r2SCAN+rVV10 predicts that Cu$_{2}$SeSnTe$_{2}$ (space group Imm2, orthorhombic) has a density of 6.07 g/cm³, an energy above competing phases of 27 meV/atom, a cohesive energy of 3.44 eV/atom and a states at Fermi level of 0.15 per eV per atom.

r²SCAN gives CV$_{3}$ (space group Cmcm, orthorhombic) a net moment of 0.00 μB/atom.